Simulation summary

Q: What does DFT (LDA) give for Sr2Na4Se3S [Cm] (remark: doubtful: it includes the strain energy of another functional's geometry)?
A: The formation energy referenced to the P-3m1 phases of SrNa2S2 and SrNa2Se2 is 3.961 meV/atom.